BrIn₃P₂S (Pmn2₁, no. 31) by r2SCAN+rVV10 => density-of-states mass of the electrons 0.16 mₑ, electron mass in the lightest direction 0.15 mₑ, electron mass in the heaviest direction 0.20 mₑ, electrons' distance to the next band at their edge 0.53 eV, density-of-states mass of the holes 1.44 mₑ, hole mass in the lightest direction 0.42 mₑ
B₃KNa₂O₆ (Cc, no. 9) by r²SCAN => density 2.46 g/cm³, energy above competing phases 16 meV/atom, cohesive energy 5.65 eV/atom
CaTaN2 (P63/mmc) by r2SCAN, from the Fermi surface => mean plasma frequency 5.15 eV
Br₂Sn₃Te₂ (R-3m, no. 166) by r2SCAN+rVV10 => density-of-states mass of the electrons 0.33 mₑ, electron mass in the lightest direction 0.18 mₑ, electron mass in the heaviest direction 1.99 mₑ, electrons' distance to the next band at their edge 0.46 eV, density-of-states mass of the holes 0.45 mₑ, hole mass in the lightest direction 0.32 mₑ